Formula; System; Method; Remark; log10 of the Mo(110)/Ta₂O₅ uptake rate ratio at 250 °C
bare Mo(110) versus amorphous Ta2O5 with 4.7 OH per nm²; "initial uptake of MoCl5 after the inhibitor butylphosphonic acid (100 Pa; a layer with a one-molecule gap in each cell wherever it stays), precursor at 10 Pa"; transition-state theory on r2SCAN+rVV10 (no better than guessing on published processes); "this method missed its lab check on sticking probabilities; first steps on ideal surfaces, not a film's selectivity; one patch of a glass that a learned potential made; the slab has a lower form; this approach missed its lab check on selectivity; uptake on Ta2O5 is rough"; 0.1